Compound  Theory  Remark  Result
F-43m BN(110) on Fm-3m BaTe(100)  r2SCAN+rVV10 with HSE06 band edges  -  ΔE$_v$ (film relative to the substrate) -2.73 eV; ΔE$_c$ (film relative to the substrate) 1.01 eV
amorphous Ba2La2O5 on 4H-SiC  r2SCAN with hybrid band edges  a learned potential made the glass  hole tunneling barrier 1.44 eV
Hf$_2$Si(101) [I4/mcm]/MgGeN$_2$(010) [Pna2$_1$] interface, lattice match 2  r2SCAN+rVV10 with HSE06 band edges  this method failed a lab check: a barrier's change between two metals on one substrate  n-type Schottky barrier 1.20 eV; p-type Schottky barrier 2.97 eV
Ir(100) [Fm-3m]/YAg(100) [Pm-3m]  r2SCAN+rVV10  -  ideal work of separation 4.92 J/m²; smallest cross-interface atomic separation 2.53 Å; ΔΦ (film relative to the substrate) 2.37 eV